Simulation summary

Crystal, Symmetry, Theory, Largest atomic moment [μB], Magnetisation [T], Size of the spin polarisation at Fermi level [%], Lead of parallel spins over the best other order [meV per magnetic atom]
SrCoSc2S6, C2/m, DFT (r2SCAN), 0.70, 0.00, 0.00, -5